[TASK on r2SCAN geometries] InN (P63mc) with Se on 2.78% of the N sites (8.9×10²⁰ cm⁻³), periodic array of neutral dopants, at the undoped r2SCAN lattice, no spin-orbit coupling (remark: not checked against measurements): Fermi level above the conduction band edge (undoped host with as many electrons in rigid bands) = 1.530 eV, density of states at the Fermi level (undoped host with as many electrons in rigid bands) = 1.5e+21 per eV per cm³